Computed values

Calculations on a Si vacancy near the interface of HfO2/SiO2 on Si0.75Ge0.25(001) strained to Si (7.3 Å into the Si0.75Ge0.25 from interface 1, the upper (001) face of Si0.75Ge0.25 against SiO2, at a site bonded to 2 Ge + 2 Si) with HSE (remark: one site in one model; a metastable level; not converged with the cell's size; this method missed its lab check) yield a vertical level above valence band of Si0.75Ge0.25 (charge -1 to -2) of 0.79 eV, a relaxation energy after the vertical transition (charge -1 to -2) of 0.07 eV, a vertical level above valence band of Si0.75Ge0.25 (charge -2 to -1) of 0.56 eV, a relaxation energy after the vertical transition (charge -2 to -1) of 0.16 eV and a mass-weighted displacement ΔQ between the charge states (-1/-2) of 2.2 amu^½ Å.

With HSE, we obtain for a near-interface Si vacancy in a pseudomorphic Si0.75Ge0.25/Si(001) heterostructure (4.8 Å into Si from interface 1, 4-fold Si-coordinated site) (remark: one site in one model; this method missed its lab check; includes rebonding) a vertical level above valence band of Si0.75Ge0.25 (charge -1 to -2) of 0.97 eV, a relaxation energy after the vertical transition (charge -1 to -2) of 0.35 eV, a vertical level above valence band of Si0.75Ge0.25 (charge -2 to -1) of 0.43 eV, a relaxation energy after the vertical transition (charge -2 to -1) of 0.18 eV and a mass-weighted displacement ΔQ between the charge states (-1/-2) of 6.6 amu^½ Å.

Calculations on a single silicon vacancy near the boundary between SiO2 and (001) Si0.75Ge0.25 epitaxially strained to Si (4.8 Å into Si0.75Ge0.25 from interface 2, local environment 1 Ge + 3 Si) with HSE (remark: one site in one model; a nearby site is lower; a lower state of another sort isn't counted; includes a wider rearrangement of the stack; this method missed its lab check; includes rebonding) yield a vertical level above valence band of Si0.75Ge0.25 (charge -1 to -2) of 1.12 eV, a relaxation energy after the vertical transition (charge -1 to -2) of 0.22 eV, a vertical level above valence band of Si0.75Ge0.25 (charge -2 to -1) of 0.51 eV, a relaxation energy after the vertical transition (charge -2 to -1) of 0.39 eV and a mass-weighted displacement ΔQ between the charge states (-1/-2) of 13.1 amu^½ Å.